Simulation summary

Q: What does rSCAN give for a neutral vacant phosphorus site (Va_P) (site 3 of 5) in Al3 As1 In3 P5 (Pmm2, No. 25) (24-atom cell, from the pure elements) (remark: doubtful: it includes the strain energy of another functional's geometry)?
A: The E_f is 4.4 eV.

Q: What does r2SCAN+SOC give for a neutral vacant vanadium site (Va_V) in Nb6 Pt1 V1 (I4/mmm, No. 139) (32-atom cell, from the pure elements) (remark: doubtful: it includes the strain energy of another functional's geometry)?
A: The E_f is 1.8 eV.

Q: What does r2SCAN+D3(BJ)-ATM+SOC give for a neutral scandium-on-tellurium antisite defect (Sc_Te) in Sc2 Te1 (I4/mmm, No. 139) (30-atom cell, Sc-rich)?
A: The E_f is 1.7 eV.

Task: estimate the SevenNet-l3i5 (machine-learned potential) result for a neutral Cu vacancy (site 1 of 5) in NiCu5 (Amm2) (36-atom cell, Ni-rich).
Answer: E_f 1.0 eV

Task: estimate the hybrid DFT (HSE06) result for a neutral Rh vacancy in layered LiRhO2 (R-3m) (28-atom cell, from the pure elements).
Answer: E_f 3.1 eV

Task: estimate the MACE-MPA-0 (machine-learned potential) result for a neutral Co vacancy (next to 6 Co and 6 Pd) in Co2Pd (P-62m) (36-atom cell, Pd-rich).
Answer: E_f 1.6 eV

Q: What does DFT (r2SCAN) give for a neutral Pt-on-Rh antisite (4-fold site) in Ca2Rh3PtSn4 (P-4m2) (30-atom cell, from the pure elements)?
A: The E_f is -0.1 eV.

Q: What does DFT (LDA) give for a neutral vacant phosphorus site (Va_P) (next to 3 Al and 1 Ga) in Al2 Ga1 N2 P1 (P1, No. 1) (24-atom cell, from the pure elements) (remark: doubtful: it includes the strain energy of another functional's geometry)?
A: The E_f is 2.1 eV.

Task: estimate the hybrid DFT (HSE06) result for a neutral vacant copper site (Va_Cu) in Cu2 Se4 Si1 (I-42m, No. 121) (35-atom cell, from the pure elements) (remark: doubtful: it includes the strain energy of another functional's geometry).
Answer: E_f 1.8 eV

Q: What does r2SCAN+SOC give for a neutral vacant copper site (Va_Cu) in Cu1 Nb1 Pt1 (P-6m2, No. 187) (36-atom cell, from the pure elements) (remark: doubtful)?
A: The E_f is 1.3 eV.

Q: What does r2SCAN+D3(BJ)-ATM give for a neutral As vacancy (site 2 of 4) in In6PAs4Sb (P3m1) (36-atom cell, from the pure elements) (remark: doubtful)?
A: The E_f is 2.9 eV.

Task: estimate the DFT (r2SCAN) result for a neutral Hf interstitial in Hf3Ge (P1) (32-atom cell, Ge-rich).
Answer: E_f 4.8 eV

Q: What does PET-OMat-S (machine-learned potential) give for a neutral aluminum-on-carbon antisite defect (Al_C) (next to 1 Al and 3 W) in Al1 C2 W1 (P3m1, No. 156) (36-atom cell, from the pure elements)?
A: The E_f is 2.9 eV.

Q: What does BEEF-vdW give for a neutral silicon-on-germanium antisite defect (Si_Ge) (site 5 of 11) in ordered Sn0.125Ge0.6875Si0.1875 (Pm, No. 6) (32-atom cell, from the pure elements) (remark: doubtful: it includes the strain energy of another functional's geometry)?
A: The E_f is 0.1 eV.

Q: What does MACE-MPA-0 (machine-learned potential) give for a neutral magnesium-on-rhodium antisite defect (Mg_Rh) in B1 Mg1 Pd1 Rh2 (P4/mmm, No. 123) (30-atom cell, from the pure elements)?
A: The E_f is 0.2 eV.

Q: What does DFT (PBEsol) give for a neutral niobium-on-titanium antisite defect (Nb_Ti) in Co12 Nb1 Ta1 Ti2 (P4/mmm, No. 123) (32-atom cell, from the pure elements) (remark: doubtful: the cells may be in different spin or electronic states, so their differences needn't come from the stated change)?
A: The E_f is 0.3 eV.